Computed values

Zr2AlSb3 (space group P-4m2) / r²SCAN / mean Bader charge (Zr) 1.38 e / mean Bader charge (Al) 0.58 e / mean Bader charge (Sb) -1.12 e
SrSnTa2O7 (space group I-4m2) / r²SCAN / mean Bader charge (Sr) 1.64 e / mean Bader charge (Sn) 1.50 e / mean Bader charge (Ta) 3.03 e / mean Bader charge (O) -1.32 e
CaSc4Sb5 (space group Immm, No. 71) / r²SCAN+rVV10 / states at the Fermi level per eV per atom of its element (Ca 3d) 0.12 / states at the Fermi level per eV per atom of its element (Sc 3d) 0.17 / states at the Fermi level per eV per atom of its element (Sb 5s) 0.003 / states at the Fermi level per eV per atom of its element (Sb 5p) 0.27
CaLa2Ni2Pt7 (space group R-3m) / r²SCAN / net moment 0.00 μB/atom